## BiInRuO6 in P-31c, No. 163
r2SCAN meta-GGA results
sizes of spin moments (with spin-orbit coupling, Ru): 1.32 μB
net spin moment (with spin-orbit coupling): 2.12 μB per formula unit